Simulation summary

At the PBEsol ΔSCF on r2SCAN+rVV10 geometries level, a surface Al atom (bonded to 5 O, and to F of the adsorbate; 2.0 Å below the adsorbate-free surface's top heavy atom) beside intact adsorbed TaF5 on a-Al2O3 functionalized with OH at 7.2 groups/nm² (at a coverage of 0.90/nm²) (remark: its lab check passed, but had no case like this; one small patch, and a learned potential made the glass; the surface is metastable, as it has a lower form; its calibration, in a metal, may not carry over; a bond of the surface opens) shows a BE(Al 2p3/2) relative to E_vac of the surface prior to adsorption (single-line experimental calibration) of 79.39 eV.
At the PBEsol ΔSCF on r2SCAN+rVV10 geometries level, a surface Al atom (bonded to 6 Ru and 2 Al, and to F of the adsorbate; level with the adsorbate-free surface's top heavy atom; one of 2 alike) beside reacted MoF6 (split into F5Mo (on Al and Ru) and F (on Al and Ru)) on clean RuAl(110) (at a coverage of 1.00/nm²) (remark: its lab check passed, but had no case like this; its calibration, in a metal, may not carry over; other products may be lower) shows an Al 2p3/2 core-level binding energy relative to EF (calibrated against one experimental peak) of 72.40 eV.